Calculated properties

| crystal | symmetry | system | theory | remark | volume [Å³ per atom] |
|---|---|---|---|---|---|
| cubic KPtF<sub>3</sub> | #221 | - | r2SCAN | doubtful | 16.1 |
| tetragonal Co<sub>3</sub>AgAl<sub>4</sub> | #123 | P = 6 GPa | PET-MAD-S 1.6 (machine-learned potential) | - | 12.0 |